Calculated properties

- SnZnCuAgSe4 (No. 82), v_Ag center: DD-RSH-CAM transition level above valence band (0/-1) 0.03 eV, transition level below conduction band (0/-1) 1.03 eV
- In2CaO4 (No. 227), F_O center: hybrid DFT (HSE06) transition level above valence band (+1/0) 3.51 eV, transition level below conduction band (+1/0) 0.05 eV
- Sn2P2Se6 (No. 14), H_i center: DD-RSH-CAM (remark: further charges may be stable) transition level above valence band (+1/-1) 1.11 eV, transition level below conduction band (+1/-1) 0.62 eV
- ZrSi2O6 (No. 15), H_i center: DD-RSH-CAM transition level above valence band (+1/-1) 6.51 eV, transition level below conduction band (+1/-1) 2.67 eV
- Pt2Ba5O9 (No. 150), H_i center: DD-RSH-CAM transition level above valence band (+1/0) 2.80 eV, transition level below conduction band (+1/0) 2.24 eV, transition level above valence band (0/-1) 2.86 eV, transition level below conduction band (0/-1) 2.19 eV
- Ba2WO3F4 (Cc), Pm on Ba's site, site 4a at 0 0.12 0: r²SCAN with HSE06 band edges (remark: further charges may be stable; 4f levels left out) transition level above valence band (+1/0) 4.27 eV, transition level below conduction band (+1/0) 1.03 eV
- Os2Si3 (No. 60), N_Si center, Wyckoff 8d, x = 0.13, y = 0.4, z = 0.4: r²SCAN with HSE06 band edges (remark: further charges may be stable) transition level above valence band (+1/0) 0.84 eV, transition level below conduction band (+1/0) 0.59 eV, transition level above valence band (0/-1) 0.93 eV, transition level below conduction band (0/-1) 0.49 eV, transition level above valence band (-1/-3) 0.99 eV, transition level below conduction band (-1/-3) 0.43 eV
- Ir3Si5 (P21/c), Ga on Si's site, site 4e at 0.45 0.22 0.31: hybrid DFT (HSE06) transition level above valence band (0/-1) 0.01 eV, transition level below conduction band (0/-1) 1.49 eV
- krieselite (Al$_2$GeO$_4$F$_2$), Sm substituting for Al: r²SCAN with HSE06 band edges (remark: 4f levels left out) transition level above valence band (+1/0) 1.27 eV, transition level below conduction band (+1/0) 5.20 eV, transition level above valence band (0/-2) 6.18 eV, transition level below conduction band (0/-2) 0.29 eV
- GaIr2Nb2Sb (No. 122), v_Ga center: r²SCAN with HSE06 band edges transition level above valence band (+2/+1) 0.38 eV, transition level below conduction band (+2/+1) 0.60 eV
- forsterite (Mg2SiO4) (No. 62), v_Mg center, Wyckoff site 4a, x = 0, y = 0, z = 0: r²SCAN with HSE06 band edges (remark: further charges may be stable) transition level above valence band (-1/-2) 2.85 eV, transition level below conduction band (-1/-2) 3.85 eV
- ZnTe (No. 186), O_Te center, 2b position, fractional coordinates 1/3, 2/3, 0.84: r²SCAN+rVV10 with HSE06 band edges transition level above valence band (0/-1) 1.81 eV, transition level below conduction band (0/-1) 0.52 eV, transition level above valence band (-1/-2) 2.16 eV, transition level below conduction band (-1/-2) 0.16 eV
- Hf3Sr2O8 (No. 12), O_i center: hybrid DFT (HSE06) transition level above valence band (+2/+1) 0.70 eV, transition level below conduction band (+2/+1) 5.25 eV, transition level above valence band (+1/0) 0.90 eV, transition level below conduction band (+1/0) 5.05 eV, transition level above valence band (0/-1) 2.87 eV, transition level below conduction band (0/-1) 3.08 eV
- ZrSrF6 (No. 67), Zr_i center: hybrid DFT (HSE06) (remark: further charges may be stable) transition level above valence band (+1/0) 7.42 eV, transition level below conduction band (+1/0) 1.30 eV
- ordered Mg0.5Zn0.5S (No. 115), v_Zn center: hybrid DFT (HSE06) (remark: further charges may be stable) transition level above valence band (+2/0) 0.90 eV, transition level below conduction band (+2/0) 2.91 eV, transition level above valence band (0/-2) 1.54 eV, transition level below conduction band (0/-2) 2.27 eV
- m-HfO2, (Al_Hf–Cu_i) defect complex: hybrid DFT (HSE06) transition level above valence band (+3/+2) 0.20 eV, transition level below conduction band (+3/+2) 5.48 eV, transition level above valence band (+2/+1) 0.91 eV, transition level below conduction band (+2/+1) 4.78 eV, transition level above valence band (+1/0) 2.82 eV, transition level below conduction band (+1/0) 2.87 eV
- spodumene (AlLiSi2O6), B_Si center: r²SCAN with HSE06 band edges (remark: further charges may be stable) transition level above valence band (+2/0) 0.61 eV, transition level below conduction band (+2/0) 6.94 eV, transition level above valence band (0/-1) 1.77 eV, transition level below conduction band (0/-1) 5.77 eV
- MoIn2O6 (No. 136), Mo_In center: hybrid DFT (HSE06) transition level above valence band (+3/+2) 1.96 eV, transition level below conduction band (+3/+2) 0.35 eV
- chalcopyrite GaAgS2 (No. 122), S_i center: DD-RSH-CAM transition level above valence band (+1/0) 0.70 eV, transition level below conduction band (+1/0) 2.10 eV
- SnAgYS3 (No. 62), v_S center, 4c site (0.39, 0.25, 0.05): r²SCAN with HSE06 band edges (remark: further charges may be stable) transition level above valence band (+2/0) 1.09 eV, transition level below conduction band (+2/0) 0.72 eV
- Sn2Ba3 (No. 96), B_Sn center: r²SCAN with HSE06 band edges transition level above valence band (+1/0) 0.34 eV, transition level below conduction band (+1/0) 0.41 eV, transition level above valence band (0/-1) 0.58 eV, transition level below conduction band (0/-1) 0.17 eV
- Bi3AcS6 (No. 11), F_S center, on the 2e position, fractional coordinates 0.57, 0.25, 0.9: r²SCAN+rVV10 with HSE06 band edges (remark: further charges may be stable) transition level above valence band (+1/-1) 1.73 eV, transition level below conduction band (+1/-1) 0.31 eV
- Mg3TeO6 (No. 146), Li_Mg center, Wyckoff site 3a, x = 0, y = 0, z = 0.49: hybrid DFT (HSE06) (remark: further charges may be stable) transition level above valence band (0/-1) 1.12 eV, transition level below conduction band (0/-1) 3.91 eV
- Li2B6O9F2 (Cc), Mn on Li's site, site 4a at 0 0.04 0: r²SCAN with HSE06 band edges transition level above valence band (+2/+1) 0.62 eV, transition level below conduction band (+2/+1) 7.50 eV, transition level above valence band (+1/-1) 5.69 eV, transition level below conduction band (+1/-1) 2.43 eV, transition level above valence band (-1/-3) 7.55 eV, transition level below conduction band (-1/-3) 0.57 eV